Computed values

rev-vdW-DF2 on r2SCAN+rVV10 geometries predicts that the reaction Ge-Se + H2 → Ge-H + H-Se of one molecule with one Ge-Se bond in amorphous-phase GeSe (one representative site, d(Ge–Se) = 2.52 Å, ∠Ge–Se–Ge = 109°, attacked Ge bound to 3 Se, leaving Se to 2 Ge) (remark: not checked against measurements; a learned potential made the glass; includes a lasting rearrangement of the glass) has an energy of the molecular precursor state relative to the gas-phase molecule plus the empty glass of 0.26 eV. PBEsol on HSE06 geometries gives a Mg–Si defect pair (MgGa–SiGa) in beta-gallium(III) oxide (charge +1, spin 1/2, on the Ga site with 4 O at a mean 1.84 Å and the Ga site with 6 O at a mean 2.00 Å, about C1 symmetry, nucleus: Ga with 4 O at 1.83 to 1.87 Å, 4.36 Å from the atom with the most spin) (remark: the sign means little, as η is near 1) an e²qQ/h for ⁶⁹Ga of 16.9 MHz.